## m-ZrO₂ (011) slab in vacuum (P21/c, 8 cation layers), with 3 NH3 taken up on each face per 38 Å² cell
r2SCAN+rVV10 results
remark: not checked against measurements
average bond length d_avg between surface NH₂ and its 1 coordinating cation: 2.20 Å
mean net Bader charge of NH₂ attached to 1 cation at the surface: -0.67 e
average bond length d_avg between surface NH₃ and its 1 coordinating cation: 2.43 Å
mean net Bader charge of NH₃ attached to 1 cation at the surface: 0.02 e
mean surface M–(μ_3-O) bond distance: 2.12 Å
Bader partial charge averaged over surface oxygen atoms bridging 3 cations: -1.32 e

## slab model of the orthorhombic Pca21 HfO₂ (011) surface (free-standing, 8 cation layers), polar axis c, with 1 NH3 taken up on each face per 37 Å² cell
r2SCAN+rVV10 results
remark: not checked against measurements; it may have no barrier to the lower form; only metastable
mean M–(μ_1-NH₂) distance on the P+ side: 2.08 Å
average net Bader charge of 1-fold cation-coordinated NH₂ at the positive polar surface: -0.61 e
avg. O bond length (O CN = 3, positive polar face): 2.11 Å
mean Bader partial charge on oxygen atoms bridging 3 cations at the face toward which the polarization points: -1.31 e
avg. OH–cation bond length (CN 2, positive polar face): 2.18 Å
avg. Bader partial charge of OH (bound to 2 cations, positive polar surface): -0.72 e